{"compound": "Mo3WIr2Cu2", "space_group": "C222", "method": "TM", "remark": "doubtful: it includes the strain energy of another functional's geometry", "mixing energy relative to W₂IrCu and Mo₂IrCu in the I4/mmm structure [meV atom⁻¹]": -2.618}
{"compound": "CuAlSiO₄", "space_group": "Imma, no. 74", "method": "PBEsol+D3(BJ)", "remark": "doubtful: the gap is so narrow that the bands may be inverted", "electron band mass [m_0]": 0.37}
{"compound": "Ba₂TiTaO₆", "space_group": "Fm3̄m, no. 225", "method": "DFT-PBEsol", "room-temperature resistivity [μΩ cm]": 14.0}
{"compound": "ZnSnO₃", "space_group": "Amm2, no. 38", "method": "PBE0+SOC", "atomic volume [A^3/atom]": 16.7}
{"compound": "ordered HgS₀.₅Se₀.₅", "space_group": "I4₁/amd, no. 141", "system": "at 2 gigapascals", "method": "r²SCAN+D4", "electronic density of states near the Fermi level (within about 0.2 eV) [states/eV per atom]": 0.447}
{"compound": "Sr₂AlAu", "space_group": "Amm2, no. 38", "method": "DFT-r2SCAN", "room-temperature resistivity [μΩ cm]": 35.4}
{"compound": "CuInSn", "space_group": "F-43m", "method": "DFT-PBEsol", "room-temperature resistivity [μΩ cm]": 7.5}
{"compound": "Sc₄SbTe₄", "space_group": "C2/m, no. 12", "method": "N12", "atomic volume [A^3/atom]": 26.0}
{"compound": "ZrAlSe", "space_group": "P4/nmm", "method": "SevenNet-0 (machine-learned potential)", "single-crystal elastic constant C44 [GPa]": 35.70, "Poisson's ratio from the Hill-averaged bulk and shear moduli": 0.341}
{"compound": "Ca₂RhNiGe₂", "space_group": "P4̄m2, no. 115", "method": "DFT-PBEsol", "remark": "without LO-TO splitting", "highest Γ-point phonon frequency [cm-1]": 245}
{"compound": "Ta₃Mo₅", "space_group": "Fmmm, no. 69", "method": "DFT-r2SCAN", "atomic volume [A^3/atom]": 16.4}
{"compound": "K₂NaLiZn₂Te₄", "space_group": "C222, no. 21", "method": "DFT (LDA)", "atomic volume [A^3/atom]": 27.6}
{"compound": "Zr₅TaC₂N₄", "space_group": "P6̄m2, no. 187", "method": "DFT (LDA)", "electronic density of states near the Fermi level (within about 0.4 eV) [states/eV per atom]": 0.258}
{"compound": "PdNiO₂", "space_group": "R3̄m, no. 166", "method": "PET-OMat-S (machine-learned potential)", "minimum optical phonon frequency ω_min at the Γ point (imaginary modes negative) [cm-1]": 151.1}
{"compound": "In3Al2NAs4", "space_group": "R3m", "method": "DFT-r2SCAN", "formation energy from the elements [eV atom⁻¹]": -0.30}
{"compound": "ScTiP₂", "space_group": "R3̄m, no. 166", "method": "TM", "electronic density of states near the Fermi level (within about 0.2 eV) [states/eV per atom]": 0.499, "average electron speed at the Fermi level [10⁵ m/s]": 4.462}
{"compound": "HfZrPtSe₆", "space_group": "P3m1, no. 156", "system": "-1% (0001) biaxial strain", "method": "r²SCAN+rVV10", "a [angstrom]": 3.708, "c [angstrom]": 18.00, "mass per unit volume [g/cm³]": 7.274, "average nearest-neighbor distance [angstrom]": 2.615, "minimum first-shell distance around Hf [angstrom]": 2.659, "first-shell Hf bond distance (max.) [angstrom]": 2.660}
{"compound": "Zr₂AgGa", "space_group": "Pmm2, no. 25", "method": "DFT-PBEsol", "minimum optical phonon frequency ω_min at the Γ point (imaginary modes negative) [cm-1]": 62.39}
{"compound": "MgLu₃N", "space_group": "Pm3̄m, no. 221", "method": "DFT-HSE06", "calculated band-gap energy [eV]": 0.00}
{"compound": "CaInCrF6", "space_group": "P312", "method": "DFT-PBEsol", "mass per unit volume [g/cm³]": 3.441, "average nearest-neighbor distance [angstrom]": 2.044, "a [angstrom]": 5.631, "mean bond length between the Cr site and its 6 nearest neighbours [angstrom]": 1.916}
{"compound": "CaMgZnAl", "space_group": "F4̄3m, no. 216", "system": "at 1.5 gigapascals", "method": "WC", "electronic density of states near the Fermi level (within about 0.2 eV) [states/eV per atom]": 0.306, "average electron speed at the Fermi level [10⁵ m/s]": 9.200}
{"compound": "Ba₂MgCdZn₂Se₆", "space_group": "C2/m, no. 12", "method": "SCAN", "remark": "doubtful: it includes the strain energy of another functional's geometry", "formation energy from the elements [eV atom⁻¹]": -1.35}
{"compound": "Ti₃VC₂As₂", "space_group": "P3m1, no. 156", "method": "PET-OMAD-S (machine-learned potential)", "atomic volume [A^3/atom]": 12.5}
{"compound": "Sn2TiS3Se3", "space_group": "R3", "method": "PBEsol+SOC", "calculated band-gap energy [eV]": 0.00}
{"compound": "BaLa₂Se₃", "space_group": "P3̄m1, no. 164", "method": "DFT-r2SCAN", "remark": "without LO-TO splitting", "highest Γ-point phonon frequency [cm-1]": 178}
{"compound": "c-BP", "system": "+2% strain along [110], no Poisson relaxation", "method": "BLYP", "elastic strain energy [meV atom⁻¹]": 5.357, "σ_uniaxial (tensile > 0) [GPa]": 6.933}
{"compound": "Ni₂Si", "space_group": "P6̄2m, no. 189", "method": "DFT-r2SCAN", "mass per unit volume [g/cm³]": 7.513, "average nearest-neighbor distance [angstrom]": 2.320, "a [angstrom]": 6.360, "c [angstrom]": 2.754, "mean first-shell distance ⟨R⟩ for the Ni site [angstrom]": 2.439, "observed": "Ni2Si (Pnma): density 7.2 g/cm³ (290 K)"}
{"compound": "AlB2N3", "space_group": "Imm2", "method": "DFT-HSE06", "calculated band-gap energy [eV]": 4.52}
{"compound": "SrMo₂Si₂C", "space_group": "P4/mmm, no. 123", "method": "vdW-DF3-opt1", "remark": "doubtful: it includes the strain energy of another functional's geometry", "formation energy from the elements [eV atom⁻¹]": -0.34}
{"compound": "SrAl₂Te₄", "space_group": "P4/nbm, no. 125", "system": "-3% equibiaxial strain in (110), other strain components zero", "method": "DFT-PBEsol", "remark": "without LO-TO splitting", "highest Γ-point phonon frequency [cm-1]": 372}
{"compound": "Ti₂Mo₂S₅Se₃", "space_group": "P3m1, no. 156", "system": "sheared by +3.38% between the [112̄0] and [11̄00] axes", "method": "rVV10", "electronic density of states near the Fermi level (within about 0.4 eV) [states/eV per atom]": 0.303, "elastic strain energy [meV atom⁻¹]": 3.618, "shearing stress [GPa]": 1.731}
{"compound": "TaTiV₂N₄", "space_group": "Pmm2, no. 25", "method": "HSE12s", "atomic volume [A^3/atom]": 9.2}